DFT results

With LDA, we obtain for Fe2Co3 (I4/mmm) a formation energy from the elements of 0.04 eV per atom.